Calculated properties

| formula | space group | system | functional | average volume per atom [Å³ per atom] |
|---|---|---|---|---|
| CdZn2O3 | Cm | +3% uniaxial strain along [100] | DFT-PBEsol | 13 |